[RPBE//rev-vdW-DF2] the reaction MoHCp(CO)3* → MoH(cyclo[CCHCHCHCH])(CO)3* + H* on Mo(110) precovered with 1.7 (Cp) per nm², 1.75 nm² cell (remark: the barrier may be too high, as the path starts above the reactants' lowest state): apparent activation barrier, referenced to the gas-phase reactant = -0.74 eV
[optB88-vdW//rev-vdW-DF2] reaction Ru(cod)(CO)3* → Ru(CO)3* + cod* on Ru(0001) precovered with 7.5 O per nm², 1.59 nm² cell, cod: 1,5-cyclooctadiene (remark: the same calculation in rev-vdW-DF2 missed its lab check on clean surfaces' barriers; the barrier may be far too high, as the path may not begin at the reactant's lowest pose; only an estimate, as no saddle converged): apparent activation barrier, referenced to the gas-phase reactant = -1.08 eV, TS energy shift, covered minus clean surface, gas-referenced = 0.63 eV
[rev-vdW-DF2] elementary step *CH3CH2I → *C2H5 + *I on Rh(111) in the presence of 1.9 adsorbed MeCp per nm², 1.57 nm² surface supercell (remark: this method missed its lab check on clean surfaces' barriers; any barrier to entering the layer is left out): apparent activation barrier, referenced to the gas-phase reactant = -0.79 eV
[rev-vdW-DF2] the reaction Ir(MeCp)(chd)* → Ir(MeCp)* + chd* on Ir(211) precovered with 5.5 H per nm², 1.82 nm² cell, chd: 1,3-cyclohexadiene (remark: this method missed its lab check on clean surfaces' barriers): apparent activation barrier, referenced to the gas-phase reactant = -3.21 eV
[RPBE//rev-vdW-DF2] elementary reaction SiH2Cl2* → SiHCl2* + H* on the Si-terminated (111) surface of C54-phase TiSi2 at a preadsorbed F coverage of 15.4 nm⁻², 1.36 nm² surface supercell (remark: the layer has a lower arrangement that the search missed; the surface itself rearranges; counts from the reactant's rearranged layer; may include a further rebuilding of the surface): apparent activation barrier, referenced to the gas-phase reactant = 2.36 eV
[RPBE//rev-vdW-DF2] the reaction SiH3CH3* → SiH2CH3* + H* on Si-terminated Mo3Si(110) precovered with 3.7 PF3 per nm², 1.35 nm² cell (remark: the saddle has no imaginary mode on a rigid slab; the layer rearranges into a higher form than its reference, and a lower one may exist): apparent activation barrier, referenced to the gas-phase reactant = 0.21 eV, TS energy shift, covered minus clean surface, gas-referenced = 0.65 eV